crystal & space group & system & functional & result \\
\hline
SrNiSiN & P4/nmm & (100) surface, 3.7 Å film & r2SCAN meta-GGA & near-Fermi-level density of states (DOS, window half-width ≈ 0.2 eV) 0.238 states/eV per atom \\
Sr2ZnNSb & P21/m & neutral Sb on the Zn site (SbZn), 30-atom supercell & r2SCAN meta-GGA & theoretical widest gap in the density of states around EF 0.208 eV; theoretical HOMO-LUMO gap 0.208 eV \\
HfTa3V4C8 & Pm & neutral vacant C site (Va_C) (site 7 of 8), 32-atom supercell & r2SCAN meta-GGA & avg. 1NN radial relaxation around the defect (+ outward, − inward) 0.073 Å; greatest distance moved by any host atom 0.137 Å \\
TiAu9 & C2/m & - & DFT-LDA & near-Fermi-level density of states (DOS, window half-width ≈ 0.4 eV) 0.462 states/eV per atom \\